First-principles data

According to PBEsol+D3, the (100) surface of Al5P2AsSb2 (Imm2) (t_film = 6.1 Å) (remark: doubtful: it includes the strain energy of another functional's geometry) has a surface energy γ of 1.0 J/m^2.

At the r²SCAN level, a neutral native O interstitial (O_i) in In6ReO12 (R-3) (38-atom cell, μ_i = μ_i(pure element)) (remark: doubtful) shows a formation energy E_f of -0.4 eV.

At the r²SCAN level, the (10-10) surface of Sc2Zr3N4 (P-3m1) (11.1 Å film) shows a computed bandgap energy of 0.0 eV.

According to HISS, a slab model of the (100) surface of WIr3 (~9 Å thick ({0001} of the parent hexagonal lattice), outermost Ir replaced by Rh) has a computed bandgap energy of 0.0 eV.

At the r2SCAN+D3(BJ) level, a nanosheet of Mn2CoO6 (P-31m) (number of layers: 1) shows a maximum local spin moment of 2.684 μ_B.

According to r²SCAN, WZ InAs has a single-crystal elastic constant C44 of 23.09 GPa, a ν (Hill average) of 0.288, a polycrystalline longitudinal sound velocity of 4.154 km s⁻¹, a v_t (polycrystal) of 2.266 km s⁻¹ and a Θ_D (elastic) of 246.4 K. Experiment gives InAs (F-43m) a Poisson's ratio of 0.3, a longitudinal speed of sound of 4.28 km/s, a transverse speed of sound of 2.35 km/s and a Debye temperature of 248 K.

According to r²SCAN, Ir3InB (Pm-3m) has a unit-cell parameter a of 4.140 angstrom.

At the WC level, a neutral vacant O site (Va_O) (next to 2 Ru) in Ba3Ru2ZnO9 (P-3m1) (30 atoms per supercell) (remark: doubtful: the average over energy may be far from the value at the Fermi level itself, and can even change the other way) shows a density of states within about 0.4 eV of the Fermi energy of 0.676 states/eV per atom.

According to HSE03, ZrCl (P-3m1) has a computed bandgap energy of 0.0 eV.

At the PBE0 level, ScIn6AlN8 (C2/m) shows a computed maximum gap around the Fermi energy of 2.431 eV and a computed E_LUMO − E_HOMO of 2.431 eV.

According to SG4, a Li-on-Zn substitution (Li_Zn) in Mg6ZnAl (C2/m) (1 out of 4) has a density of states within about 0.4 eV of the Fermi energy of 0.390 states/eV per atom.

According to vdW-DF3-opt1, BaSiSe3 (C2/m) (remark: doubtful: it includes the strain energy of another functional's geometry) has a formation energy per atom of -1.1 eV atom⁻¹.

At the HSE06 level, a neutral vacant Sr site (Va_Sr) in SrMg2ScAu4 (R-3m) (32 atoms per supercell) shows a density of states within about 0.4 eV of the Fermi energy of 0.436 states/eV per atom.

According to rev-vdW-DF2, a Se-on-O substitution (Se_O) (4-fold site) in Ca5Ir3O12 (P-62m) (1 out of 24) has a density of states within about 0.4 eV of the Fermi energy of 0.574 states/eV per atom.

At the HSE06 level, a nanosheet of PbGe2Br6 (C2/m) (number of layers: 1) shows a CBM depth below vacuum of 4.0 eV.

At the PBEsol level, a Sc-on-Ti substitution (Sc_Ti) in TiV5 (C2/m) (1 out of 4) shows an energy of substitution of 0.9 eV.

At the HSE06 level, the (100) surface of ScNi2B2C (I4/mmm) (t_film = 5.0 Å) (remark: doubtful: it includes the strain energy of another functional's geometry) shows a surface energy γ of 2.5 J/m^2.

At the r2SCAN+SOC level, neutral antisite Ta on the Sn sublattice (Ta_Sn) in Ta2V3Sn (P63/mmc) (36-atom cell, μ_i = μ_i(pure element)) (remark: doubtful: it includes the strain energy of another functional's geometry) shows a formation energy E_f of -0.5 eV.

According to BEEF-vdW, the (010) surface of La2WN4 (Fddd) (t_film = 13.3 Å) has a CBM depth below vacuum of 3.3 eV.

At the HSE12 level, a slab model of the (001) surface of Nb (about 14 Å thick, with molybdenum in place of the outermost niobium) shows a workfunction of 4.4 eV.

According to r2SCAN+SOC, a neutral native Y interstitial (Y_i) in Y4AuAl3 (P4/mmm) (32-atom cell, μ_i = μ_i(pure element)) (remark: doubtful: it includes the strain energy of another functional's geometry) has a formation energy E_f of 2.4 eV.

At the HSE06 level, the (110) surface of MgCN2 (I-42d) (6.3 Å film) shows an ionization potential of 7.3 eV.

At the HSE06 level, the (110) surface of Ca2LaCu4Ga2 (C2/m) (t_film = 7.8 Å) shows a density of states within about 0.2 eV of the Fermi energy of 0.480 states/eV per atom.

At the r2SCAN+SOC level, Li substituting for Ag in ScPt2Ag (I4/mmm) (1 in 8) shows a density of states within about 0.4 eV of the Fermi energy of 0.328 states/eV per atom.

According to HISS, a Gd-on-Ta substitution (Gd_Ta) in anti-CdI2-type Ta2C (1 out of 18) has a density of states within about 0.4 eV of the Fermi energy of 0.210 states/eV per atom, a spin polarization near the Fermi level of -9.99 %, a net spin magnetization integrated over the cell of 7.713 μ_B and a maximum local spin moment of 6.931 μ_B.

According to HSE06+D3(BJ), a P-on-S substitution (P_S) (site 2 of 2) in HfSn4S2Se8 (P3m1) (12.5% P substitution) (remark: doubtful) has a computed maximum gap around the Fermi energy of 0.320 eV.

According to PBEsol, BaMgZnGa2 (I-4m2) has a formation energy per atom of -0.3 eV atom⁻¹.

According to HSE06, a Cl-on-B substitution (Cl_B) in TaB (Cmcm) (12.5% Cl substitution) has a density of states within about 0.4 eV of the Fermi energy of 0.244 states/eV per atom.

According to LDA+U, Np4SO3 (Pm-3m) (remark: doubtful) has a V/N of 17 Å³ per atom.

At the PBEsol level, a Cl-on-F substitution (Cl_F) (site 2 of 3) in cryolite-type Na3NiF6 (1 out of 24) shows an energy of substitution of 2.1 eV.

At the BEEF-vdW level, a neutral In vacancy (next to 2 As, 1 P and 1 Sb) in In8PAs6Sb (Pmm2) (32-atom cell, from the pure elements) (remark: doubtful: it includes the strain energy of another functional's geometry) shows a formation energy E_f of 1.6 eV.

According to LDA, the (100) surface of K3H2F (Immm) (9.7 Å film) has a CBM depth below vacuum of 0.5 eV.